Calculated properties

InAlAs2(110) covered by RuO2; r2SCAN meta-GGA; interface energy: -2.87 J/m²
film of PtSn(10-11) (P63/mmc) on Ga2O3(100) (C2/m); r2SCAN+rVV10 (remark: this method failed a lab check: work of separation); work of separation: 0.764 J/m²